I in place of one N atom in the top plane of the TiN(100) surface (I displaced from the lattice site after relaxation) was studied in BEEF-vdW on rescaled rev-vdW-DF2 geometries (remark: the same calculation in rev-vdW-DF2 missed its lab check on pure metals; run without spin, though it may be magnetic; reference state: run without spin, though it may be magnetic), where its energy of the impurity at this site relative to the same kind of site 4.3 Å deep (negative means more stable here) equals -10.82 eV. F on Si's site at the stacking fault on (110) in WSi2 (I4/mmm) (with a shift of 1/4[1-11]) was studied in r2SCAN (remark: not checked against measurements; a lower structure may be missing), where its segregation energy at the site closest to the fault plane (negative = bound) equals -0.291 eV. Within PBEsol on rescaled r²SCAN geometries (VASP), gallium replacing aluminum at the intrinsic stacking fault on the (111) plane in AlSb (F4̄3m, #216) (net charge 0 e) (remark: not checked against measurements) is found to have a segregation energy at the site closest to the fault plane (negative = bound) of 0.010 eV and an E_seg at the most stable site near the fault, negative for binding of 0.004 eV. Within RPBE on r²SCAN geometries, V substituting for W at the (112) coherent twin boundary in W (Im3̄m, #229) (remark: not checked against measurements) is found to have a segregation energy at the site closest to the fault plane (negative = bound) of 0.159 eV and an E_seg at the most stable site near the fault, negative for binding of 0.085 eV. O substituting for As at the (110) antiphase boundary in AlAs (F4̄3m, #216) (with an in-plane translation away from the ideal structure, q = +1) was studied in HSE06 on r²SCAN geometries (remark: not checked against measurements; the cell has little or no gap; the reference site may not be converged; the charge may not stay on the guest), where its segregation energy at the site closest to the fault plane (negative = bound) equals -0.123 eV. Within r²SCAN+rVV10 on rescaled rev-vdW-DF2 geometries, substitutional N at a top-layer Al site of the Al-terminated θ-CuAl₂(001) surface (N displaced from the lattice site after relaxation) (remark: the same calculation in rev-vdW-DF2 missed its lab check on pure metals; reference state: metastable, as a structure with a displaced host atom lies lower) is found to have an energy of the impurity at this site relative to the same kind of site 4.7 Å deep (negative means more stable here) of -0.39 eV. Te on Nb's site at the top of the slip by 1/2[1-11] on (110) in Nb (Im-3m) was studied in RPBE on r²SCAN geometries (remark: not checked against measurements), where its segregation energy at the site closest to the fault plane (negative = bound) equals -0.204 eV. Si on Rh's site at the coherent twin boundary on (111) in Rh (Fm-3m) was studied in r2SCAN (remark: not checked against measurements), where its segregation energy at the site closest to the fault plane (negative = bound) equals -0.057 eV and its E_seg at the most stable site near the fault, negative for binding equals -0.073 eV. one B atom filling a single Si vacancy in the top atomic layer of the Si-terminated (111) facet of CoSi₂ was studied in RPBE on rescaled rev-vdW-DF2 geometries (remark: the same calculation in rev-vdW-DF2 missed its lab check on pure metals; the thin clean slab is slightly more stable with its upper planes slid; reference state: a whole plane shifted sideways, so it may depend on the slab's size), where its energy of the impurity at this site relative to the same kind of site 6.1 Å deep (negative means more stable here) equals -0.26 eV. In substituting for Ru at the (101̄1) coherent twin boundary in Ru (P6₃/mmc, #194) was studied in r2SCAN (remark: not checked against measurements), where its E_seg at the tighter in-plane site of the fault, negative for binding equals -0.075 eV and its E_seg at the most stable site near the fault, negative for binding equals -0.239 eV. Sb substituting for P at the (111) coherent twin boundary in GaP (F4̄3m, #216) (rotation-type twin, total supercell charge 0) was studied in HSE06 on r²SCAN geometries (VASP) (remark: not checked against measurements), where its segregation energy at the site closest to the fault plane (negative = bound) equals -0.026 eV. one N atom filling a single Si vacancy 3.0 Å beneath the Co/Si-terminated (100) facet of CoSi (N displaced from the lattice site after relaxation) was studied in BEEF-vdW on rescaled rev-vdW-DF2 geometries (remark: the same calculation in rev-vdW-DF2 missed its lab check on pure metals; run without spin, though it may be magnetic), where its energy of the impurity at this site relative to the same kind of site 4.4 Å deep (negative means more stable here) equals -0.32 eV. Interstitial fluorine at an intrinsic stacking fault on the (111) plane of Ir (Fm3̄m, #225) was studied in RPBE on r²SCAN geometries (remark: not checked against measurements), where its segregation energy at the lowest-energy site in the fault (negative = bound) equals -0.088 eV. Within PBEsol on r²SCAN geometries, substitutional V on the Si site at the (111) extrinsic stacking fault in SiC (F4̄3m, #216) (net charge +1 e) (remark: not checked against measurements) is found to have a dopant segregation energy at the site closest to the fault plane, taken from the side of the polar fault with the lower dopant energy, negative values meaning segregation is favored of 0.204 eV and a dopant segregation energy at the most favorable site near the fault, taken from the side of the polar fault with the lower dopant energy, negative values meaning segregation is favored of 0.078 eV. Within PBEsol on rescaled r²SCAN geometries (VASP), zirconium replacing aluminum at the intrinsic stacking fault on the (111) plane in AlP (F4̄3m, #216) (net charge +1 e) (remark: not checked against measurements; uncertain by about 0.005 eV from the potential step across the fault) is found to have a dopant segregation energy at the site closest to the fault plane, taken from the side of the polar fault with the lower dopant energy, negative values meaning segregation is favored of -0.053 eV and a dopant segregation energy at the most favorable site near the fault, taken from the side of the polar fault with the lower dopant energy, negative values meaning segregation is favored of -0.057 eV. Within PBEsol on r²SCAN geometries, substitutional Ga on the Ag site at the maximum of the generalized stacking fault energy (GSFE) curve for 1/6[112̄] slip on the (111) plane in Ag (Fm3̄m, #225) (remark: not checked against measurements) is found to have a segregation energy at the site closest to the fault plane (negative = bound) of -0.034 eV. Pt on Mo's site at the stacking fault on (110) in MoSi2 (I4/mmm) (with a shift of 1/4[1-11]) was studied in r2SCAN (remark: not checked against measurements), where its segregation energy at the site closest to the fault plane (negative = bound) equals 0.400 eV and its E_seg at the most stable site near the fault, negative for binding equals -0.113 eV. Iridium replacing copper at the intrinsic stacking fault on the (111) plane in Cu (Fm3̄m, #225) was studied in RPBE on r²SCAN geometries (remark: not checked against measurements), where its segregation energy at the site closest to the fault plane (negative = bound) equals 0.023 eV and its E_seg at the most stable site near the fault, negative for binding equals -0.010 eV. V_Re at the I_2 basal-plane stacking fault on (0001) in Re (P6₃/mmc, #194) was studied in PBEsol on r²SCAN geometries (remark: not checked against measurements; the reference site may not be converged), where its segregation energy at the site closest to the fault plane (negative = bound) equals -0.002 eV and its E_seg at the most stable site near the fault, negative for binding equals -0.018 eV. W substituting for Pt at the (111) coherent twin boundary in Pt (Fm3̄m, #225) was studied in RPBE on r²SCAN geometries (remark: not checked against measurements; the reference site may not be converged), where its segregation energy at the site closest to the fault plane (negative = bound) equals -0.055 eV. Within HSE06 on r²SCAN geometries, aluminum replacing gallium at the intrinsic stacking fault on the (111) plane in GaN (F4̄3m, #216) (net charge 0 e) (remark: not checked against measurements) is found to have a segregation energy at the site closest to the fault plane (negative = bound) of -0.015 eV. Within r2SCAN, substitutional Mo on the Al site at the maximum of the generalized stacking fault energy (GSFE) curve for 1/6[112̄] slip on the (111) plane in Al (Fm3̄m, #225) (remark: not checked against measurements; the reference site may not be converged) is found to have a segregation energy at the site closest to the fault plane (negative = bound) of 0.102 eV, an E_seg at the most stable site near the fault, negative for binding of -0.024 eV and a change in fault energy per 1% of sites, estimated for a dilute random solid solution of 5.4 mJ/m². Al substituting for Si at the (111) coherent twin boundary in Si (Fd3̄m, #227) (q = 0, including its carrier, as in heavily doped material) was studied in PBEsol on rescaled r²SCAN geometries (VASP) (remark: not checked against measurements), where its segregation energy at the site closest to the fault plane (negative = bound) equals -0.058 eV. Within HSE06 on r²SCAN geometries, substitutional Ca solute on the In site at the (0001) deformation fault (I2) in InN (P6₃mc, #186) (net charge -1 e) (remark: not checked against measurements) is found to have a dopant segregation energy at the site closest to the fault plane, taken from the side of the polar fault with the lower dopant energy, negative values meaning segregation is favored of 0.121 eV and a dopant segregation energy at the most favorable site near the fault, taken from the side of the polar fault with the lower dopant energy, negative values meaning segregation is favored of 0.049 eV.